hydrogenated amorphous silicon carbide (SiC:H) with 42% H (modelled as Si40C44H60), reaction Si-CH3 + HCl → Si-Cl + CH4 of one molecule with one Si-CH3 bond, at one 1.87 Å bond picked for a low transition state, with the attacked Si bonded to 1 H and 3 C, and the leaving C to 3 H and 1 Si at angles of 107°, 112° and 114° to the bond, before the molecule comes / r2SCAN+rVV10 (remark: the glass is a bond-switching model) / partial charge of the attacked silicon from Bader analysis 2.70 e / q_Bader(leaving C) -0.74 e
glassy SiO2 of low density, reaction Si-O + H2O → Si-OH + H-O of one molecule with one Si-O bond, at one typical 1.63 Å bond of the attacked SiO4 unit, leaving O shared by 2 Si with a bond angle of 127°, molecule adjacent prior to reaction / r2SCAN+rVV10 (remark: the glass is a bond-switching model) / partial charge of the attacked silicon from Bader analysis 3.26 e / q_Bader(leaving O) -1.62 e / AIM charge on the oxygen atom from the reactant molecule -1.23 e / Bader charge of the transferred hydrogen 0.61 e
a-SiBCN containing 8 at.% H (Si28B24N54C8H10 cell), reaction Si-C + NH3 → Si-NH2 + H-C of one molecule with one Si-C bond, bare network before the molecule enters, at one typical 1.88 Å bond between the target Si center with 3 N and 1 C ligands and a leaving C connected to 1 B and 3 Si at 77, 99 and 115 degrees to that bond / r2SCAN+rVV10 (remark: the glass is a bond-switching model) / partial charge of the attacked silicon from Bader analysis 3.05 e / q_Bader(leaving C) -2.64 e
amorphous SiCN:H dielectric whose H atomic fraction is 39% (represented by Si36N22C28H54), reaction Si-C + HCl → Si-Cl + H-C of one molecule with one Si-C bond, at one 1.85 Å bond picked as typical, with the attacked Si bonded to 1 H, 1 N and 2 C, and the leaving C to 1 H and 3 Si at angles of 106°, 110° and 116° to the bond, before the molecule comes / r2SCAN+rVV10 (remark: the glass is a bond-switching model) / partial charge of the attacked silicon from Bader analysis 2.83 e / q_Bader(leaving C) -2.12 e
OSG network (SiCOH) of composition Si30C10O55H30 with a third as many CH3 groups as silicon atoms, reaction Si-CH3 + H2O → Si-OH + CH4 of one molecule with one Si-CH3 bond, at one 1.83 Å bond picked as typical, with the attacked Si bonded to O at 1.61, O at 1.63, O at 1.65 and C at 1.83 Å, and the leaving C to 3 H and 1 Si at angles of 110°, 111° and 112° to the bond, with the molecule beside it, before it reacts / r2SCAN+rVV10 (remark: the glass is a bond-switching model) / partial charge of the attacked silicon from Bader analysis 3.14 e / q_Bader(leaving C) -0.82 e / AIM charge on the oxygen atom from the reactant molecule -1.23 e / Bader charge of the transferred hydrogen 0.61 e
p-OSG (SiCOH) with 2 CH3 per 3 Si (cell composition Si27C18O45H54), reaction Si-O + H2O → Si-OH + H-O of one molecule with one Si-O bond, product state for one representative 1.63 Å bond, attacked Si coordinated to 3 O and 1 C, leaving O coordinated to 2 Si at 134° to that bond / r2SCAN+rVV10 (remark: the glass is a bond-switching model) / partial charge of the attacked silicon from Bader analysis 3.15 e / q_Bader(leaving O) -1.48 e / AIM charge on the oxygen atom from the reactant molecule -1.48 e / Bader charge of the transferred hydrogen 0.68 e
organosilicate glass (SiCOH) with CH2 as a quarter of its bridges (modelled as Si32C16O48H32), reaction Si-O + NH3 → Si-NH2 + H-O of one molecule with one Si-O bond, at one 1.62 Å bond picked for a low product, with the attacked Si bonded to 4 O, and the leaving O to 2 Si at an angle of 131° to the bond, before the molecule comes / r2SCAN+rVV10 (remark: the glass is a bond-switching model) / partial charge of the attacked silicon from Bader analysis 3.27 e / q_Bader(leaving O) -1.64 e
FSG dielectric (SiOF) with [F] = 7 at.% (Si36F8O68), reaction Si-F + HBr → Si-Br + HF of one molecule with one Si-F bond, at one 1.58 Å bond picked for a low product, with the attacked Si bonded to 1 F and 3 O, and the leaving F to 1 Si, with the molecule beside it, before it reacts / r2SCAN+rVV10 (remark: the glass is a bond-switching model) / partial charge of the attacked silicon from Bader analysis 3.28 e / q_Bader(leaving F) -0.84 e / AIM charge on the bromine atom from the reactant molecule -0.15 e / Bader charge of the transferred hydrogen 0.17 e
amorphous Si36O75H6 cell representing SiO2 with one OH per six silicon atoms, reaction Si-O + NH3 → Si-NH2 + H-O of one molecule with one Si-O bond, at one 1.62 Å bond picked for a low product, with the attacked Si bonded to 4 O, and the leaving O to 2 Si at an angle of 152° to the bond, before the molecule comes / r2SCAN+rVV10 (remark: the glass is a bond-switching model) / partial charge of the attacked silicon from Bader analysis 3.27 e / q_Bader(leaving O) -1.64 e
a-SiOCN containing 11 at.% H (Si40O40N18C10H14 cell), reaction Si-O + H2 → Si-H + H-O of one molecule with one Si-O bond, product state for one representative 1.63 Å bond, attacked Si coordinated to 3 O and 1 C, leaving O coordinated to 2 Si at 160° to that bond / r2SCAN+rVV10 (remark: the glass is a bond-switching model) / partial charge of the attacked silicon from Bader analysis 3.04 e / q_Bader(leaving O) -1.45 e / Bader charge of the molecule's attacking hydrogen -0.67 e / Bader charge of the transferred hydrogen 0.64 e
hydrogenated amorphous silicon nitride (SiN:H) with 20% H (modelled as Si44N62H26), reaction Si-H + HBr → Si-Br + H2 of one molecule with one Si-H bond, at one 1.48 Å bond picked as typical, with the attacked Si bonded to 1 H and 3 N, and the leaving H to 1 Si, before the molecule comes / r2SCAN+rVV10 (remark: the glass is a bond-switching model) / partial charge of the attacked silicon from Bader analysis 2.99 e / q_Bader(leaving H) -0.68 e
amorphous SiCN:H dielectric whose H atomic fraction is 21% (represented by Si46N32C26H28), reaction Si-N + NH3 → Si-NH2 + H-N of one molecule with one Si-N bond, at one 1.81 Å bond picked as typical, with the attacked Si bonded to 3 N and 1 C, and the leaving N to 3 Si at angles of 113° and 121° to the bond, before the molecule comes / r2SCAN+rVV10 (remark: the glass is a bond-switching model) / partial charge of the attacked silicon from Bader analysis 3.02 e / q_Bader(leaving N) -2.28 e